DFT results

Crystal & Space group & System & Theory & Frequency of the lowest Γ-point optical mode (negative values denote imaginary frequencies) [cm-1] \\
\hline
CdHg2ZnTe4 & P-4m2 & +1% biaxial strain in the (110) plane & Stillinger-Weber (force field) & 36.41 \\